With PBEsol on rescaled r2SCAN geometries, we obtain for S at a vacancy trap on the Al sublattice of AuAl2 (space group Fm-3m, no. 225) (remark: not checked against measurements; the lowest interstitial has a host atom off its site, which may take a high barrier to reach; in the undisturbed crystal it would dissolve less, bind to vacancies more strongly and perhaps move faster) a log₁₀ c_v for 50% S trapping at 100 °C (c_v in vacancies per host atom) of -28.1, a log₁₀ c_v for 50% S trapping at 400 °C (c_v in vacancies per host atom) of -15.6 and a log₁₀ c_v for 50% S trapping at 800 °C (c_v in vacancies per host atom) of -9.8.